Simulation summary

Crystal & Symmetry & System & Functional & Remark & Surface energy [J/m^2] \\
\hline
SSe$_{2}$Sr$_{3}$ (010) surface & No. 9 & - & r2SCAN+rVV10 & - & 0.55 \\
As$_{3}$Ni$_{4}$Sn (101) surface & No. 44 & nonmagnetic calculation & r²SCAN & - & 0.98 \\
MoNb$_{2}$Ti$_{3}$ (40$\bar{1}$) surface & No. 12 & - & r²SCAN & - & 2.13 \\
CNTh$_{2}$ (001) surface & No. 123 & - & r²SCAN & - & 0.98 \\
Pd4SnSb3 & Imm2 & (011) surface & r²SCAN & - & 0.89 \\
AlGeTh$_{4}$ (332) surface & No. 97 & - & r2SCAN+rVV10 & - & 1.48 \\
Hg$_{2}$In$_{4}$Rb (130) surface & No. 65 & - & r2SCAN+rVV10 & - & 0.53 \\
C49 hafnium disilicide (010) surface & No. 63 & - & GGA-PBEsol & - & 1.90 \\
Bi$_{2}$IrMg$_{6}$ (21$\bar{3}$0) surface & No. 189 & - & r²SCAN & - & 0.57 \\
Co$_{8}$Hf$_{3}$Sc (0001) surface & No. 160 & - & r²SCAN & - & 2.39 \\
SrCaPb & Pnma & (100) surface & r²SCAN & - & 0.62 \\
Ca$_{2}$InP$_{3}$Pt$_{7}$ (001) surface & No. 119 & - & r²SCAN & - & 1.33 \\
CaPPt (20$\bar{2}$3) surface & No. 194 & - & r2SCAN+rVV10 & - & 1.26 \\
C$_{3}$Sc$_{4}$ (211) surface & No. 220 & - & r²SCAN & may be polar & 1.96 \\
ZnInAsTe & R3m & (01-15) surface & r2SCAN+rVV10 & may be polar & 0.75 \\
Nb$_{2}$Pd$_{9}$Zr (116) surface & No. 139 & - & r²SCAN & - & 1.89 \\
otavite (cadmium(II) carbonate) & - & (10$\bar{1}$7) slab & r2SCAN+rVV10 & - & 0.79 \\
Bi$_{2}$MgO$_{6}$ (magnesium bismuthate) & No. 136 & (100) slab & r²SCAN & - & 1.15 \\
inverse Heusler CoFe$_{2}$Ga (111) surface & - & - & r²SCAN & - & 2.19 \\
AgGeNO (011) surface & No. 26 & - & r²SCAN & may be polar & 0.98 \\
InN$_{2}$Y$_{3}$ (0001) surface & No. 194 & - & r²SCAN & - & 1.48 \\
B$_{2}$Cr$_{2}$Si (010) surface & No. 65 & nonmagnetic calculation & r²SCAN & - & 2.03 \\
GeMg$_{2}$N$_{4}$Si (011) surface & No. 7 & - & r²SCAN & may be polar & 2.16 \\
Ag$_{4}$Na$_{3}$Sb$_{4}$ (015) surface & No. 71 & - & r2SCAN+rVV10 & - & 0.63 \\
Sr2Ag5Cd5 & Cmmm & (010) surface & r²SCAN & - & 0.73 \\
garnet-type Ge$_{3}$O$_{12}$Sr$_{3}$Y$_{2}$ (211) surface & - & - & r²SCAN & may be polar & 1.66 \\
rock-salt BaO & Fm-3m & (100) surface & r2SCAN+rVV10 & - & 0.53 \\
Bi$_{2}$Hf$_{6}$Ni (11$\bar{2}$0) surface & No. 189 & nonmagnetic calculation & r²SCAN & - & 1.50 \\
NiPtSi$_{2}$ (010) surface & No. 26 & nonmagnetic calculation & r²SCAN & - & 1.75 \\
La4SnBi2 & I-42d & (112) surface & r2SCAN+rVV10 & - & 0.97 \\
YRh3 & P63/mmc & (11-22) surface & r²SCAN & - & 2.08 \\
Ge$_{4}$NiRh (112) surface & No. 123 & nonmagnetic calculation & r²SCAN & - & 1.01 \\